Simulation summary

Tl3Ga5O12 in Ia-3d by HSE06 => calculated bandgap energy 2.01 eV
Sr$_{2}$CaAl$_{2}$As$_{2}$P$_{2}$ in C2/c, carriers: holes by HSE06 => m$_{h}$* in the lightest direction (HSE06) 0.21 m₀, HSE06 hole effective mass along the heaviest direction 1.04 m₀, assured hole DOS mass m$_{dh}$ calculated with the HSE06 hybrid functional 0.49 m₀, valence-band N$_{v}$*K* at the HSE06 level 1.2, assured hole Fermi surface complexity factor (HSE06) 1.2, minimum same-k energy spacing between the topmost valence band and the next near the valence band maximum in HSE06 0.25 eV
CsNi$_{12}$AlTi$_{2}$O$_{18}$ in C2/m by r2SCAN+U => maximum magnetic moment on an individual atom 1.66 μB, saturation magnetization 0.00 T, ferromagnetic stabilization energy relative to the lowest competing magnetic order -60 meV per magnetic atom
MnNi intermetallic in I4$_{1}$/amd by r2SCAN => bulk elastic modulus 147 GPa
ordered CdTe$_{0.5}$Se$_{0.5}$ in Pmc2$_{1}$ by HSE06 => volume per atom 32.1 Å3/atom
TlBa2IrNb2O9 in R-3m by r2SCAN => theoretical density 7.56 g/cc, energy relative to the most stable decomposition products 100 meV per atom, cohesive energy per atom 5.90 eV/atom
Ge$_{17}$Se$_{2}$ in P-4m2 by HSE06 => calculated minimum direct energy gap 0.12 eV
strontium pyrotantalate in Fd-3m, He interstitial defect by r2SCAN => binding energy E$_{b}$ of one inserted He atom -1.02 eV, change in cell volume induced by one extra helium atom 2.2 Å^3, change in total magnetization of the cell upon insertion of one He atom 0.00 μB
Ni$_{6}$RuZn intermetallic in Fm-3m by r2SCAN => calculated bandgap energy 0.00 eV
zinc thorium nitride ZnThN$_{2}$ in R-3m by HSE06 => calculated bandgap energy 1.42 eV
cesium scandium hafnium nitride CsSc$_{2}$Hf$_{5}$N$_{8}$ in R-3m by r2SCAN => volume per atom 12.9 Å3/atom
CoNiPt4 in P3m1, (0001) surface, slab: large by RPBE => ΔE_O (RPBE) 1.77 eV, DFT-RPBE OH adsorption energy 1.25 eV, E$_{ads}$(O) − E$_{ads}$(OH) (RPBE) 0.52 eV